Simulation summary

Formula; Symmetry; Theory; Magnetic anisotropy constant K [MJ/m³]; MCA energy [meV per magnetic atom]
C₂₀H₁₄MnO₁₀; #2; r²SCAN with spin–orbit coupling; 0.0018; 0.0048